Simulation summary

BaMg10Au2 (space group Fmmm) by r2SCAN meta-GGA => density of states at the Fermi energy 0.52 per eV per atom
ZnMoTa₂ (space group P4/mmm, no. 123) by r2SCAN meta-GGA => density of states at the Fermi energy 0.31 per eV per atom
ZrHf₂N (space group Cmmm, no. 65) by r2SCAN meta-GGA => density of states at the Fermi energy 0.40 per eV per atom
Ga₄Mg₂Ca₃ (space group C2/m, no. 12) by r2SCAN meta-GGA => density of states at the Fermi energy 0.39 per eV per atom
Au₃Ag₂Sr₃ (space group Cmcm, no. 63) by r2SCAN meta-GGA => density of states at the Fermi energy 0.28 per eV per atom
Al₈Co₂Nd (space group Pbam, no. 55) by r2SCAN meta-GGA => density of states at the Fermi energy 0.36 per eV per atom
RuPt₃Ba₂O₁₂ (space group R3̄m, no. 166) by r2SCAN meta-GGA => density of states at the Fermi energy 0.34 per eV per atom
NbTi₃Se₈ (space group R3̄m, no. 166) by r2SCAN+rVV10 => density of states at the Fermi energy 0.44 per eV per atom
BiPdNb (space group I4/mmm, no. 139) by r2SCAN meta-GGA => density of states at the Fermi energy 0.78 per eV per atom
RuHfSi (space group P6̄2m, no. 189) by r2SCAN meta-GGA => density of states at the Fermi energy 0.38 per eV per atom
CoDyC (space group P4₂/mmc, no. 131) by r2SCAN meta-GGA => density of states at the Fermi energy 0.24 per eV per atom
Sr7Au3 (space group P63mc) by r2SCAN meta-GGA => density of states at the Fermi energy 0.70 per eV per atom
Ba4RhTi3O12 (space group P3m1) by r2SCAN meta-GGA => density of states at the Fermi energy 0.21 per eV per atom
Al₆ZnAg₁₂ (space group R3̄, no. 148) by r2SCAN meta-GGA => density of states at the Fermi energy 0.24 per eV per atom
Pd₇Y₃Si₄ (space group C2/m, no. 12) by r2SCAN meta-GGA => density of states at the Fermi energy 0.42 per eV per atom
SrMgIrGe2 (space group I-4m2) by r2SCAN meta-GGA => density of states at the Fermi energy 0.62 per eV per atom
YMo6Te8 (space group R-3) by r2SCAN+rVV10 => density of states at the Fermi energy 0.55 per eV per atom
Al₅PdRhCa (space group Imm2, no. 44) by r2SCAN meta-GGA => density of states at the Fermi energy 0.43 per eV per atom
Y4SeS3 (space group P63/mmc) by r2SCAN meta-GGA => density of states at the Fermi energy 0.36 per eV per atom
Rh₄ZrCa₂As₃ (space group P4̄m2, no. 115) by r2SCAN meta-GGA => density of states at the Fermi energy 0.42 per eV per atom
Mo₃Hf₂Si (space group P6₃/mmc, no. 194) by r2SCAN meta-GGA => density of states at the Fermi energy 0.70 per eV per atom
Mg2CuIn3 (space group Cmcm) by r2SCAN meta-GGA => density of states at the Fermi energy 0.32 per eV per atom
Y12Cu5In (space group Immm) by r2SCAN meta-GGA => density of states at the Fermi energy 0.76 per eV per atom
Ga₃Zn₂Sc (space group Cmmm, no. 65) by r2SCAN meta-GGA => density of states at the Fermi energy 0.30 per eV per atom
Al₄CuPt (space group P4/mmm, no. 123) by r2SCAN meta-GGA => density of states at the Fermi energy 0.35 per eV per atom
MgHfAu2 (space group P4/mmm) by r2SCAN meta-GGA => density of states at the Fermi energy 0.48 per eV per atom
GaCuPdCa (space group R3m, no. 160) by r2SCAN meta-GGA => density of states at the Fermi energy 0.45 per eV per atom
Mo₄Ti (space group R3̄m, no. 166) by r2SCAN meta-GGA => density of states at the Fermi energy 0.46 per eV per atom
Ru₃U₂Si₅ (space group C2/c, no. 15) by r2SCAN meta-GGA => density of states at the Fermi energy 0.55 per eV per atom
Pt₃NiCo₄ (space group Immm, no. 71) by r2SCAN meta-GGA => density of states at the Fermi energy 0.77 per eV per atom
Au₇Pd₅Ca (space group Imm2, no. 44) by r2SCAN meta-GGA => density of states at the Fermi energy 0.42 per eV per atom
RuHfSi₂ (space group Immm, no. 71) by r2SCAN meta-GGA => density of states at the Fermi energy 0.32 per eV per atom